transition-state theory on r²SCAN+rVV10 predicts that dicarbonyl(cyclopentadienyl)cobalt adsorbed on a full inhibitor layer of acetic acid (bound by AcOH + OH* → C2H3O2* + H2O; 3.4 per nm²) on a-SiO2 with a surface OH coverage of 4.1 per nm² (at a gas pressure of 10 Pa, in a 1.45 nm² simulation cell) (remark: not checked against measurements; one patch of a glass that a learned potential made; the slab has a lower form; with estimated vibrations) has a log10 of the equilibrium fractional coverage by the intact molecule, ignoring reactions (250 °C) of -7.4.
transition-state theory on ωB97M-V//r²SCAN+rVV10 predicts that tricarbonyl(2,3-dimethylbutadiene)ruthenium adsorbed on pristine amorphous HfO2 (at a gas pressure of 10 Pa, in a 1.19 nm² simulation cell) (remark: not checked against measurements; one patch of a glass that a learned potential made) has a log10 of the equilibrium fractional coverage by the intact molecule, ignoring reactions (250 °C) of -2.6.
transition-state theory on r²SCAN+rVV10 gives the reaction EtI → C2H4I* + H* (by C-H scission, with the H going to the surface's N; EtI = iodoethane) on bare TiN(100) (1.16 nm² cell, gas at 10 Pa) (remark: this method missed its lab check on sticking probabilities; a lower path may exist; with estimated vibrations) a log10 of the prefactor of the reaction from the adsorbed state in s⁻¹ (250 °C) of 12.9 and a log10 of the rate constant of the reaction from the adsorbed state in s⁻¹ (250 °C) of 3.0.
r²SCAN+rVV10 predicts that the reaction SiH3(NSi2H6) → SiH3* + NSi2H6* at a full inhibitor layer of butanethiol (bound by BuSH → C4H9S* + ½ H2; 6.1 per nm²), less one molecule per cell, on bare tungsten(110) (in-plane cell area 1.48 nm²) (remark: other bonds change too; the inhibitors move aside, over an unknown barrier; the reference layer relaxed to a lower form) has a reacting Si-N distance at the transition state of 2.32 Å, a reacting Si-W distance at the transition state of 2.53 Å and a reacting N-W distance at the transition state of 2.26 Å.
transition-state theory on rev-vdW-DF2//r²SCAN+rVV10 predicts that the reaction C2F3O2* + H2O → CF3COOH + OH* at a full inhibitor layer of CF3COOH (bound by CF3COOH → C2O2F3* + ½ H2; 6.1 per nm²) on bare Cu(111) (1.48 nm² cell, gas at 10 Pa) (remark: r2SCAN+rVV10 missed its lab check on layers' densities and losses) has a log10 of the reverse rate constant in s⁻¹ (250 °C) of 10.6, a Arrhenius activation energy of desorption of the gaseous product (250 °C) of 0.63 eV, a log10 of the rate constant of desorption of the gaseous product in s⁻¹ (250 °C) of 12.8 and a log10 of the reaction probability per collision (250 °C) of -4.4.
transition-state theory on r²SCAN+rVV10 gives the reaction O-H* + Mo(MeCp)(CO)2(NO) → O-Mo(CO)2(NO)* + MeCpH (Mo(MeCp)(CO)2(NO) = dicarbonyl(methylcyclopentadienyl)(nitrosyl)molybdenum) on a-Ta2O5 with a surface OH coverage of 4.7 per nm² (at a gas pressure of 10 Pa, in a 1.27 nm² simulation cell) (remark: this method missed its lab check on sticking probabilities; an upper limit; one patch of a glass that a learned potential made; the slab has a lower form) a Arrhenius activation energy of the reaction from the adsorbed state (250 °C) of 1.14 eV, a log10 of the prefactor of the reaction from the adsorbed state in s⁻¹ (250 °C) of 13.2, a log10 of the rate constant of the reaction from the adsorbed state in s⁻¹ (250 °C) of 2.2 and a log10 of the reaction probability per collision (250 °C) of -5.2.
r²SCAN+rVV10 gives tetrakis(dimethylamido)hafnium adsorbed on a full inhibitor layer of 1,3-diisopropylimidazol-2-ylidene (bound by IiPr → C9H15N2* + ½ H2; 1.9 per nm²), less one molecule per cell, on bare ruthenium(0001) (in-plane cell area 1.57 nm²) (remark: not checked against measurements; it binds more strongly between the inhibitors) a molecular adsorption energy (negative if bound) of -1.23 eV.